With hybrid DFT (HSE06), we obtain for tetragonal Cu₃Li [I4/mmm, No. 139] a calculated bandgap energy of 0.00 eV. With hybrid DFT (HSE06), we obtain for orthorhombic TaTi [Pmmn, No. 59] a calculated bandgap energy of 0.00 eV. Calculations on monoclinic Gd₂RbKSe₂S₂ [P2/m, No. 10] (superlattice with 1/1 periodicity) with hybrid DFT (HSE06) yield a calculated bandgap energy of 2.54 eV. With hybrid DFT (HSE06), we obtain for trigonal CMo₂ [P-3m1, No. 164] a calculated bandgap energy of 0.00 eV. Experiment gives CMo2 (hexagonal, L'3 type, P63/mmc) a band gap of 0 eV (a metal, no gap).